1. Al<sub>3</sub>In<sub>2</sub>P<sub>5</sub> (space group Imm2), (100) surface plane, 8.0-Å-thick slab: HSE06 hybrid DFT CBM depth below vacuum 3.9 eV
2. PbFeRu<sub>2</sub> (space group Fm-3m): DFT (PBE) (remark: doubtful: it includes the strain energy of another functional's geometry) ΔH<sub>f</sub> 0.4 eV/atom
3. AlGa<sub>5</sub>P<sub>6</sub> (space group Pm): DFT (PBE) unit-cell edge length a 6.738 Å, b lattice parameter 3.896 Å, lattice constant c 9.532 Å, mass per unit volume 3.726 g cm⁻³, mean NN distance 2.382 Å, angle between the a and c axes of the conventional cell 90.04 deg
4. Fe5Co2 (space group C2/m): DFT (PBEsol) ΔH<sub>f</sub> 0.0 eV/atom
5. chalcopyrite MgSiAs2 (space group I-42d), (110) surface, 6.3 Å film: WC CBM depth below vacuum 4.6 eV
6. WMo (space group Cmmm), (100) surface, 9.4 Å film: revPBE density of states N(E) averaged over approximately E<sub>F</sub> ± 0.2 eV 0.975 states/eV per atom
7. CuAu-ordered AlGaAs<sub>2</sub>, point defect Ge<sub>As</sub>, 1 out of 16: PET-OMat-S (machine-learned potential) substitution energy 1.2 eV
8. Mo<sub>3</sub>TiCN (space group Imm2), (100) surface plane, 8.5-Å-thick slab: DFT (PBE) calculated band gap 0.0 eV
9. alpha-titanium: DFT (PBE) density of states N(E) averaged over approximately E<sub>F</sub> ± 0.2 eV 1.092 states/eV per atom, Fermi-surface average of v<sub>F</sub> 2.566 10⁵ m/s
10. Cd2Zn2SnGeO8 (space group Pmm2): DFT (PBEsol) ΔE<sub>mix</sub> vs. Pmma CdZnSnO<sub>4</sub> and Pmma CdZnGeO<sub>4</sub> 7.775 meV atom⁻¹
11. PtLi<sub>2</sub>Sb (space group F-43m), point defect Pb<sub>Sb</sub>, 1 out of 8: DFT (PBE) density of states N(E) averaged over approximately E<sub>F</sub> ± 0.4 eV 0.304 states/eV per atom
12. SrCuNiAs2 (space group I-4m2), (100) surface, 8.3 Å film: MACE-MPA-0 (machine-learned potential) surface energy 0.8 J/m²
13. marcasite-type copper diselenide, (010) surface plane, 15.3-Å-thick slab: DFT (PBE) density of states N(E) averaged over approximately E<sub>F</sub> ± 0.2 eV 0.523 states/eV per atom
14. Ta<sub>2</sub>PdS<sub>3</sub>Se<sub>3</sub> (space group Cm), 2D form, 2 monolayers: PBE+D3(BJ) cleavage energy 0.5 J/m²
15. Ni<sub>4</sub>Pd (space group R-3m), (10-11) surface plane, 6.7-Å-thick slab: DFT (PBE) magnetic moment 0.6 Bohr magnetons per atom
16. MgBi (space group P-6m2): PBE+D3(BJ) density of states N(E) averaged over approximately E<sub>F</sub> ± 0.2 eV 0.522 states/eV per atom
17. γ-MoC (space group P-6m2): DFT (PBEsol) ΔH<sub>f</sub> -0.2 eV/atom [measured: formation enthalpy = -8.4 kJ/mol (simple hexagonal, 298 K)]
18. AlGaNAs (space group Pmc2<sub>1</sub>): SevenNet-l3i5 (machine-learned potential) (remark: doubtful: it relaxed to a cell whose proportions differ from the given one's by over 8%) G<sub>Hill</sub> 31.71 GPa, isotropic Young's modulus in the Voigt–Reuss–Hill (VRH) scheme 84.59 GPa, isotropic Poisson ratio (VRH) 0.334, empirical Vickers hardness estimate 4.788 GPa
19. WNbS<sub>3</sub>Se (space group P3m1), neutral point defect S<sub>W</sub>, 24-atom simulation cell, with respect to the elemental phases: rev-vdW-DF2 E<sub>f</sub> 4.6 eV
20. Ga2SeS (space group P3m1), sheet, 3 layers: r²SCAN+D3(BJ) (remark: doubtful) VBM depth below vacuum 6.0 eV
21. ZnCoRuGe (space group F-43m), (110) surface plane, 6.2-Å-thick slab: DFT (PBEsol) calculated band gap 0.0 eV
22. GaScN<sub>2</sub> (space group P3m1): DFT (PBE) unit-cell edge length a 3.388 Å, lattice constant c 5.302 Å, mass per unit volume 4.496 g cm⁻³, mean NN distance 2.006 Å, separation of the closest pair of atoms 1.967 Å
23. BaCu (space group P63/mmc), (10-10) surface, 3.9 Å film: r2SCAN meta-GGA surface energy 0.6 J/m²
24. ZrSnGeSiO8 (space group Imm2): HSE06 hybrid DFT (remark: doubtful: it includes the strain energy of another functional's geometry) ΔE<sub>mix</sub> vs. Imm2 Sn<sub>2</sub>GeSiO<sub>8</sub> and Imm2 Zr<sub>2</sub>GeSiO<sub>8</sub> 10.23 meV atom⁻¹